When rhombohedral ordered Hf0.5Zr0.5O2 (space group R-3m) (at 1.5 GPa) is calculated with HSE06@PBE, the theoretical band gap is 5.49 eV.

When orthorhombic Cs2VF5 (space group Cmcm) is calculated with PBE+U, the largest spin moment on one atom is 1.890 μB.